First-principles data

formula, symmetry, case, method, adsorption energy of whole NH3 in RPBE [eV]
Sr5In3, I4/mcm, (001) surface, RPBE, -0.51
monoclinic CN5Ti6(131) surface, #12, -, RPBE, -0.35
hexagonal CSc2Se(10-10) surface, #194, -, RPBE, -0.74